DFT results

PtRh [P4/mmm, No. 123] by DFT (r2SCAN) -> cell volume per atom 14.5 A^3/atom